DFT results

Within r2SCAN on r2SCAN+rVV10 geometries, a surface O atom (bonded to Si, and to Zr of the adsorbate; 0.3 Å below the adsorbate-free surface's top heavy atom) beside the adsorbed product of the step O-ZrCl3* + H2O → O-ZrCl2(OH)* + HCl (earlier: ZrCl4 binds at O-H and loses Cl as HCl) on (101) surface of α-cristobalite SiO2 with a single-silanol density of 4.9 nm⁻² (coverage 0.61 per nm²) (remark: the product may have lower forms) is found to have a Bader effective charge of oxygen in the ground state of -1.45 e and a Q_Bader of O (final state, incl. core-hole charge) of -0.83 e.
Within HSE06 + transition-state theory with a kT/h prefactor, O vacancy near the amorphous Al2O3/amorphous In3GaZn2O8 interface (2.6 Å into the amorphous In3GaZn2O8 from interface 1, total charge +1, reaction: H in the O vacancy → the vacancy + H on a nearby anion) (remark: one path at one site in one model; an end point may not be fully relaxed; more than one step, with one saddle converged; the products have a lower arrangement; not checked against measurements) is found to have a log10 k_−1 (k_−1 in s⁻¹, reverse step, ZPE-corrected) at 125 °C of -1.7 and a log10 k_−1 (k_−1 in s⁻¹, reverse step, ZPE-corrected) at 400 °C of 4.5.
Within ωB97X-D3(BJ), gaseous MoO2FCl⁻ (doublet, anion of: chlorofluorodioxomolybdenum) is found to have an energy of zero-point vibrations of 0.246 eV, a min. harmonic vib. freq. of 143 cm⁻¹ and a maximum harmonic wavenumber ν̃_max of 1019 cm⁻¹.
Within r2SCAN+rVV10, monoclinic P21/c ZrO2 with 6.25% cation-site Y doping and 1.56% of O sites vacant for charge compensation (clamped to the polar phase's (001) plane at -1% biaxial strain, in its own lowest orientation, one quasi-random Zr30Y2O63 cell) is found to have a mean Born dynamical charge of Y of 3.94 e, a mean Born dynamical charge of Zr of 5.27 e and a mean Born dynamical charge of O of -2.63 e.
Within HSE06+rVV10 on r2SCAN+rVV10 geometries, one Mo atom on free-standing monolayer 1H-MoTe2 with one Mo vacancy (remark: not checked against measurements; leaving the opening costs more) is found to have a permeation barrier across the sheet, referenced to the lowest-energy site of 6.97 eV.
aqueous Si–N cleavage in a silicon nitride cluster model (ring SiF2NH(SiH2NH)2, site SiF2-NH, etching species OH⁻) (3 further explicit waters, etchant at 1 mol/L, associative path) was studied in PBE0-D3(BJ)/SMD//B3LYP-D4 (remark: this method missed its lab check; the change with temperature is unreliable; ωB97M-V's Si-N barriers are far below those from measured etch rates), where its log10 of the Eyring rate constant per bond (s⁻¹) at 80 °C and 1 M etchant equals 2.5.
antipolar orthorhombic (Pbca) ZrO2 with Gd on 3.12% of the cation sites, Ga on 3.12% of the cation sites and compensating vacancies on 1.56% of the O sites (stress-free, one quasi-random Zr30GdGaO63 cell) was studied in HSE06 on r2SCAN+rVV10 geometries (remark: not checked against measurements; 4f levels left out), where its calculated bandgap (counting any defect levels) equals 5.32 eV.
Nb4V2Si5 (Ibam) (r2SCAN structure, axes c < a < b) was studied in r2SCAN + Boltzmann transport with a constant relaxation time (remark: this method missed its lab check on Hall coefficients for a constant mean free path; a component's sign depends on the scattering that is assumed), where its ordinary R_H (B ∥ a, B → 0, 295 K) equals -4.90 ×10⁻¹⁰ m³/C, its 295 K ordinary Hall coeff. (low field, B along b, − for electrons, + for holes) equals -3.61 ×10⁻¹⁰ m³/C, its low-field ordinary Hall coefficient R_H at 295 K for B ∥ c equals -1.18 ×10⁻¹⁰ m³/C and its orientationally averaged weak-field ordinary Hall coefficient at 295 K equals -3.23 ×10⁻¹⁰ m³/C.
A C atom (bonded to 2 H, C and Ru) of intact adsorbed RuCpEt(CO)2 on Ru(0001), with a quarter layer of O in hcp hollows (2×2) (coverage 0.99 per nm²) was studied in PBEsol ΔSCF on r2SCAN+rVV10 geometries (remark: its lab check passed, but had no case like this; at best metastable, as a reacted form is lower), where its binding energy of the C 1s photoemission line (zero at the Fermi level, calibrated using one measured line) equals 283.62 eV.
Within scalar-relativistic r2SCAN, a free pair of neutral lanthanum and osmium atoms (lowest electronic state found, head-on collision, by centre-of-mass energy) (remark: not checked against measurements) is found to have a distance of closest approach at 1000 eV of 0.765 Å and a distance of closest approach at 3000 eV of 0.566 Å.
Within transition-state theory on r2SCAN+rVV10, MoCl5 adsorbed on a full inhibitor layer of p-toluidine (bound by toluidine → C7H8N* + ½ H2; 2.0 per nm²), less one molecule per cell, on bare Mo(110) slab (1.54 nm² cell, gas at 10 Pa) (remark: not checked against measurements; with estimated vibrations) is found to have a log₁₀ of the equilibrium fractional surface coverage of the undissociated molecule at 400 °C, reactions excluded of 0.0.
Within HSE, antisite As on the Ga sublattice in CuAu-I ordered InGaAs2 (P-4m2) (an ordered alloy, in its lowest form at each charge) (remark: not checked against measurements) is found to have a (+1/+2) level relative to the valence band maximum of 0.27 eV, a pressure coefficient of ε(+2/+1) − E_V of 6 meV/GPa and a rate of change with pressure of E_C − E_T for the (+2/+1) level of 98 meV/GPa.
Within HSE, Nb6Zn7 (R-3m) (r2SCAN structure) is found to have a product of bulk resistivity and electron mean free path for current along a, with constant mean free path of 42.1 ×10⁻¹⁶ Ω m², a ρ₀λ product along c (constant mean free path approximation) of 24.2 ×10⁻¹⁶ Ω m² and a constant-mean-free-path ρλ (harmonic mean over the three principal axes) of 33.8 ×10⁻¹⁶ Ω m².
an N dangling bond (backed by three Ga) with added H near the interface of SiO2 on the polar faces of GaN (1.1 Å into the GaN from interface 2, the N face, (000-1), of GaN against SiO2) was studied in HISS (remark: one site in one model; a lower structure may be missing; not checked against measurements), where its binding energy E_b referenced to an isolated H atom, positive for a bound state, with the defect charge unchanged at 0 equals 5.01 eV, its energy gain upon attaching an isolated hydrogen atom with the electron chemical potential at the VBM of GaN equals 5.01 eV, its E_b vs. free H atom (E_F = E_v + E_g/2 in GaN, > 0 if bound) equals 5.01 eV and its H removal energy referenced to the free atom at E_F = E_v + E_g of GaN (positive if bound) equals 3.10 eV.
Within HSE06 on r2SCAN geometries, an O atom (bonded to 2 In and 1 Ga at 1.89 to 2.14 Å) in amorphous In-Ga oxide (In:Ga = 1:1) (defect-free, quenched sample 4) (remark: such values missed their lab check; a learned potential made the glass) is found to have a ¹⁷O NMR quadrupolar coupling parameter C_Q of 4.98 MHz.
Within LAK on r2SCAN+rVV10 geometries, 2H-MoS2 (P63/mmc) substitutionally doped with arsenic to 7.7×10²⁰ cm⁻³ (2.08% of the sulfur sites) (bulk layered crystal, periodic array of neutral dopants, at the undoped r2SCAN+rVV10 lattice, no spin-orbit coupling) (remark: not checked against measurements) is found to have an E_VBM − E_F of the pure host at equal hole concentration with a homogeneous compensating background charge of 0.385 eV.
The reaction H* + H* → H2(g) (recombinative desorption) at the two atoms of one dimer (In-H and P-H) on otherwise clean InP(001)-2×4 with mixed dimers (2.77 nm² cell) was studied in transition-state theory on rev-vdW-DF2//r2SCAN+rVV10 (remark: r2SCAN+rVV10 missed its lab check on barriers), where its base-10 logarithm of the barrier-crossing rate constant in s⁻¹ at 400 °C equals 4.0, its base-10 logarithm of the barrier-crossing rate constant in s⁻¹ at 550 °C equals 5.7 and its base-10 logarithm of the barrier-crossing rate constant in s⁻¹ at 700 °C equals 6.9.
Ce-doped polar orthorhombic HfO2 (Pca2₁) with Ce on 6.25% of cation sites ((001) film at +2% biaxial strain, one quasi-random Hf30Ce2O64 cell, single domain, axis 1 the long one and 3 along the polarization as counted from fluorite) was studied in LDA (remark: not checked against measurements), where its C11 equals 319 GPa, its C22 equals 385 GPa, its C33 equals 356 GPa, its C23 equals 122 GPa, its C13 equals 101 GPa and its C12 equals 112 GPa.
Within r2SCAN+rVV10//rev-vdW-DF2, adsorbed N2H4 on Ir(111) with preadsorbed F at 7.8 atoms/nm² (1.03 nm² cell) (remark: the same calculation in rev-vdW-DF2 missed its lab check on clean surfaces) is found to have an adsorption energy E_ads (negative = bound) of -4.21 eV and a change in adsorbate binding energy from the clean surface (positive = weakened, negative = strengthened) of -2.21 eV.
the gas-phase dissociative electron attachment e⁻ + GaMe2(iBu) → GaMe2⁻ + iBu was studied in ωB97M-V//ωB97X-D3(BJ) (remark: not checked against measurements), where its reaction threshold energy from thermochemistry at 0 K equals 2.13 eV.
polar orthorhombic (Pca21) Hf0.5Zr0.5O2 with La on 6.25% of the cation sites and compensating vacancies on 1.56% of the O sites ((001) film at 0% biaxial strain, one quasi-random Hf15Zr15La2O63 cell, uniform polarization reversal with the polar and spacer layers swapping roles) was studied in LDA (remark: not checked against measurements), where its polarisation switching barrier equals 43.6 meV per formula unit, its E_reversed − E_initial (dopants fixed in place) equals 29.0 meV per formula unit and its spontaneous polarization P_s (half the switched charge along c) equals 42.6 μC/cm2.
O vacancy near the amorphous Al2O3/amorphous InGaZn4O7 interface (2.2 Å into the amorphous InGaZn4O7 from interface 1) was studied in r²SCAN (remark: one site in one model; shallow levels aren't counted; a lower structure may be missing), where its preferred charge state for a Fermi level at the valence band top of amorphous InGaZn4O7 equals 2 e and its equilibrium charge state at E_F = E_C in a-InGaZn4O7 equals 0.00 e.
Within GGA-PBEsol, the band of the bend of NH bonded to Hf and Si (one mode per cell) at the reacting site after the step N-H* + HfCp(NMe2)3 → N-Hf(C5H5)(NMe2)2* + HNMe2 on β-Si3N4(0001) with 6.0 NH2 and 6.0 NH per nm² (1.5 nm² cell) (remark: such values missed their lab check in r2SCAN+rVV10; the product may have lower forms) is found to have a harm. freq. of 1093 cm⁻¹.
interstitial H in amorphous Ga-Zn oxide (Ga:Zn = 5:1) (174-atom sample no. 6) was studied in HSE (remark: a learned potential made the glass; not checked against measurements; the RPA puts such levels lower in energy), where its conduction band minimum minus the (+1/-1) transition level from the lowest formation energy over sites in each charge state (only the hydride included for -1) equals -0.47 eV and its E_CBM − ε(+1/-1), each charge state in its own ground-state site equals -0.34 eV.